With ωB97M-V/SMD//B3LYP-D4, we obtain for the third transition state in the aqueous cleavage of the Si-Si bond of Si(OH)2-Si on an edge of a ten-atom cage cut from silicon and capped with H, as on a (100) face (a cluster model of silicon) by F⁻ with NH4⁺ (3 further explicit waters, etchant at 1 mol/L, its parts already together, associative path; at this point: H transfer) an IAO net charge q(Si) of the central atom of 1.59 e and an IAO charge on the leaving Si of -0.20 e.
Calculations on the third intermediate in the aqueous cleavage of the Si-Si bond of SiH(SiH3)F-SiH3 (a cluster model of silicon) by NH2O⁻ (3 further explicit waters, etchant at 1 mol/L, associative path; at this point: with the bond broken and a new group on the center) with ωB97M-V/SMD//B3LYP-D4 yield an IAO net charge q(Si) of the central atom of 1.25 e and an IAO charge on the leaving Si of -0.23 e.
With ωB97M-V/SMD//B3LYP-D4, we obtain for the fourth transition state in the aqueous cleavage of the Si-Si bond of SiF3-SiH3 (a cluster model of silicon) by F⁻ with NH4⁺ (3 further explicit waters, etchant at 1 mol/L, its parts already together, associative path; at this point: 2 H transfers) an IAO net charge q(Si) of the central atom of 2.08 e and an IAO charge on the leaving Si of -0.20 e.
With ωB97M-V/SMD//B3LYP-D4, we obtain for the fourth transition state in the aqueous cleavage of the Si-Sb bond of SiF3-SbH2 (a cluster model of antimony-doped silicon) by OH⁻ (3 further explicit waters, etchant at 1 mol/L, associative path; at this point: H transfer) an IAO net charge q(Si) of the central atom of 2.05 e and an IAO charge on the leaving Sb of -0.28 e.